Calculated properties

Compound & Space group & Case & Functional & Result \\
\hline
GaIn4P2As3 & R3m, rhombohedral & - & HISS & calculated smallest direct gap 0.957 eV \\
CdMgZnSSe2 & Cc & -1.5% uniaxial strain along [010] & DFT-r2SCAN & calculated smallest direct gap 2.175 eV \\
BaRa3O4 & Cmmm, orthorhombic & - & DFT-HSE06 & calculated smallest direct gap 3.125 eV \\
Hg2Pb3Se3Te2 & Cm, monoclinic & at the lattice parameters of Cd3Hg2Se3Te2 & HISS+SOC & calculated smallest direct gap 1.556 eV \\
Cd5Mg3S5Te3 & P3m1, trigonal & at the lattice parameters of Mg3Zn5S5Te3 & M06-2X & calculated smallest direct gap 2.789 eV \\
RuAl2 & Fddd & -2% biaxial strain in the (001) plane & N12-SX & calculated smallest direct gap 1.897 eV; E_strained − E_unstrained 15.91 meV per atom; mean biaxial stress (tension positive) -9.508 GPa \\
In2Al3N5 & R3m & at 15 GPa & DFT-PBEsol & calculated smallest direct gap 1.101 eV \\
AlGaIn2P4 & Cm, monoclinic & -3.6% isotropic strain within the (100) plane & GW (G₀W₀@HSE06) & calculated smallest direct gap 1.946 eV \\
GaIn2YN4 & P-42m, tetragonal & at the lattice parameters of YScIn2N4 & DFT-HSE06 & calculated smallest direct gap 1.772 eV \\
Sc4SnTe7 & P-3m1, trigonal & - & HISS & calculated smallest direct gap 1.580 eV \\
AuLaMgP2 & P3m1, trigonal & - & PBE0 & calculated smallest direct gap 2.104 eV \\
GaSeF & C2/m, monoclinic & - & HSE06+D3(BJ) & calculated smallest direct gap 3.092 eV \\